DFT results

MoCo2Ti (I4/mmm) / PET-OMat-S (machine-learned potential) / volume: 13.0 Å³/atom
NiMnSb2O8 (Cmmm) / LDA / largest spin moment on one atom: 2.603 μB
Eu4Sb2O (I4/mmm), (001) plane strained biaxially by +1.6% / PBEsol / net moment: 4.00 μB/atom
hafnium nickel aluminum arsenide Hf2Ni2AlAs (I-42d), under uniaxial strain of +2% in the [001] direction / r²SCAN / calculated band gap: 0.66 eV
Li6PO5Cl (F-43m) / LDA / volume: 10.1 Å³/atom
GeSb2S2Te2 (Imm2) / r²SCAN / energy of formation: -0.07 eV/atom
Sr2SnBi2 intermetallic (Immm) / PBEsol / density of states within about 0.2 eV of the Fermi level: 0.429 states/eV per atom
sodium aluminum sulfide NaAlS2 (R3m), in the unit cell of AgAlS2 / r2SCAN50 / calculated smallest direct gap: 6.572 eV / median energy of the optical transitions: 10.59 eV
ordered Cd0.75Mg0.25S0.5Te0.5 (Pmm2) / DD-RSH-CAM / calculated band gap: 1.88 eV
magnesium aluminum oxide MgAl10O16 (R3m), under uniaxial strain of -0.8% in the [1-100] direction / HSE06 / mean transverse strain: 0.207 %
Mn2CoAl intermetallic (F-43m), (110) plane strained biaxially by -0.75% / N12 (remark: doubtful) / volume: 11.0 Å³/atom
Co3Mn2Ru2Ni (P-4m2) / PBEsol / density: 10.20 g/cm³ / mean distance to the nearest neighbour: 2.492 Å / lattice constant a: 3.525 Å / lattice constant c: 7.179 Å / mean distance from the Ru site to its 12 nearest neighbours: 2.508 Å
barium palladium oxide BaPdO3 (P63/mmc) / r²SCAN / mean electron mass: 1.06 m_e
Hg3SeTe2 (I-4m2) / PET-MAD-S 1.6 (machine-learned potential) (remark: without LO-TO splitting) / top optical phonon: 143 cm-1
vanadium telluride VTe2 (P63mc) / LDA+SOC / net moment: 0.21 μB/atom
TaW7 (P4/mmm), +1% biaxial strain in the (100) plane / PET-MAD-S 1.6 (machine-learned potential) / energy relative to the unstrained cell: 4.066 meV/atom / mean in-plane stress, positive in tension: 3.965 GPa
Nb3VAs4Te4 (C2), P = 6 GPa / r²SCAN / longest distance from V to its first shell of neighbours: 3.050 Å / change in volume: -6.202 %
ordered Al3Te3.5Se0.5 (Pm), P = 0.5 GPa / r2SCAN+D3(BJ) / longest distance from Al to its first shell of neighbours: 3.308 Å / change in volume: -2.047 %
vanadium antimonide V5Sb4 (I4/m) / r²SCAN / density of states within about 0.2 eV of the Fermi level: 0.661 states/eV per atom
Mg2AgAlTe4 (I-42m), -1% biaxial strain in the (100) plane / r²SCAN / mean electron mass: 0.18 m_e
CSe (Pnma) / LMBJ (remark: doubtful) / mean electron mass: 1.69 m_e
zinc-blende Si0.5Sn0.5, (111) plane strained biaxially by +0.75% / GFN1-xTB (tight binding) / lowest optical phonon at the zone centre (negative if imaginary): 355.9 cm⁻¹
silver calcium aluminum telluride AgCa2AlTe4 (I-42m) / r²SCAN / bulk modulus: 33 GPa
Co3Pt2 intermetallic (P-3m1) / PBEsol (remark: doubtful) / density of states within about 0.2 eV of the Fermi level: 0.961 states/eV per atom / spin polarisation near the Fermi level: -36.96 %
Ir2Co3PtAl2 intermetallic (Pmmm) / HSE06 / calculated band gap: 0.00 eV
indium bismuth oxide In2BiO5 (C2/c) / MACE-MPA-0 (machine-learned potential) / shear modulus (Hill average): 41.59 GPa / Young's modulus (Hill average): 112.0 GPa / Poisson's ratio (Hill average): 0.346 / longitudinal speed of sound in a polycrystal: 4.906 km/s / transverse speed of sound in a polycrystal: 2.379 km/s / elastic Debye temperature: 325.3 K
cobalt nickel silicide Co2Ni3Si10 (Immm), (001) plane strained biaxially by +2.4% / PBEsol / volume: 13.1 Å³/atom
Fe5In intermetallic (Cmmm) / PBEsol (remark: without LO-TO splitting) / top optical phonon: 325 cm-1
hafnium platinum germanide HfPtGe (P63mc) / PBEsol / density of states within about 0.2 eV of the Fermi level: 0.241 states/eV per atom / shear modulus (Hill average): 65.41 GPa / Young's modulus (Hill average): 172.7 GPa / energy relative to the Pnma structure: 36.20 meV/atom / Poisson's ratio (Hill average): 0.320 / longitudinal speed of sound in a polycrystal: 4.155 km/s
Al2B3P4As (R3m) / r²SCAN / energy of formation: -0.28 eV/atom
C5H4Br2OS2 (C2/c), P = 4 GPa / r2SCAN+D3(BJ) (remark: doubtful) / mean electron mass: 0.86 m_e
LaYSi2O7 (C2/c), C2 order with 33% unlike pairs / SCAN (remark: doubtful: it includes the strain energy of another functional's geometry) / energy relative to the C2 order with 100% unlike pairs: 22.13 meV/atom